| Compound | Case | Theory | Remark | Reactant adsorption energy (negative if bound) [eV] | Reaction energy from separated reactants to separated products [eV] | Energy of the separated products relative to the separated reactants for the best site identified [eV] | net energy change for adsorption plus surface reaction, starting from separated reactants and excluding product desorption [eV] | Energy required to desorb the gaseous product [eV] |
|---|---|---|---|---|---|---|---|---|
| OH-functionalized amorphous SiO$_2$ (4.1 groups/nm²) | reaction (O)2BCl* + H2O → (O)2B(OH)* + HCl (co-reactant's ligand exchange; following O-H* + BCl3 → O-BCl2* + HCl and then O-H* + O-BCl2* → (O)2BCl* + HCl; the grafted B is bonded to two O of the surface), simulation cell of area 1.45 nm² | HSE06-D3(BJ)//r2SCAN+rVV10 | not checked against measurements; one patch of a glass that a learned potential made | -0.40 | -0.35 | -0.70 | -0.67 | 0.32 |